Calculated properties

Compound	System	Theory	Remark	Mean initial-state chemical shift in O 1s binding energy with respect to the same sites in the defect-free host [eV]
a-InGaZnO$_4$ (low density, 4.75 g/cc)	12 O atoms (those within 4 Å of the defect) at an O vacancy holding one H (charge -1; as H on metal; the missing O was bonded to 1 In and 2 Ga; nearest metals Ga at 1.6 Å, Ga at 1.8 Å, In at 2.3 Å, Zn at 3.2 Å and Zn at 3.2 Å)	DFT-r2SCAN	not checked against measurements; a learned potential made the glass; metals trap two of the electrons, and in HSE06 such forms are almost never as stable as charge +1; without the cell's charged background, about 0.2 eV higher per unit of positive charge	-0.18